compound, system, theory, Al-F internuclear distance for the bond formed in going from reactants to products [Å], Al-F Mayer bond order (bond formed by the reaction)
product complex for the gas-phase ligand-exchange reaction WH3(O)F + AlH3 → WH4(O) + AlH2F, S = 0, ωB97X-D3(BJ), 1.65, 1.10